crystal; symmetry; system; method; remark; result
trigonal Li3LuSc2Te6; No. 162; -; r2SCAN; -; E_form -1.42 eV atom⁻¹
InGa5NPSb4; Pmm2; -; MACE-MPA-0 (machine-learned potential); without LO-TO splitting; highest-frequency Γ mode without LO–TO splitting 472 cm-1
cubic lanthanum trialuminide; No. 221; -; HISS; -; theoretical VBM–CBM gap 0.00 eV
tetragonal Zn3Ga; No. 139; -; MS2; -; E_form 0.03 eV atom⁻¹
D019 Ti3Sn; No. 194; -; PBEsol; -; lowest optical-branch frequency at the BZ center (negative for an imaginary mode) 79.63 cm-1
tetragonal LaPdGa2Si; No. 107; -; optB88-vdW; -; E_form -0.70 eV atom⁻¹
rhombohedral Ag2InSnSb2; No. 160; -1.5% uniaxial strain along [0001]; AM05; -; density of electronic states g(E) within roughly 0.2 eV on either side of the Fermi level 0.393 states/eV per atom
rhombohedral TiTaAgC; No. 160; -; r2SCAN; doubtful; room-temperature resistivity 42.9 μΩ-cm
MgCdHgZnSe4; Pm; -; evGW0@r²SCAN; -; theoretical VBM–CBM gap 1.75 eV
ilmenite nickel(II) titanate; -; -; rVV10+U+SOC; not the ground state; theoretical VBM–CBM gap 3.00 eV
hexagonal YMnPb; No. 194; -; MACE-MPA-0 (machine-learned potential); -; "elastic stiffness constant C44 38.52 GPa; Poisson's ratio (Voigt–Reuss–Hill average) 0.256; longitudinal wave velocity of the polycrystalline aggregate 3.690 km s⁻¹; polycrystalline shear wave velocity 2.113 km s⁻¹; elastic-constant Debye temperature T_D 244.6 K"
tetragonal FeCoS2; No. 115; -; r²SCAN+rVV10; -; "ρ 4.780 g/cm3; avg. NN distance r_NN 2.149 Å; unit-cell edge length a 3.529 Å; c-axis lattice parameter 4.990 Å; mean distance between the iron site and the 4 closest atoms 2.149 Å"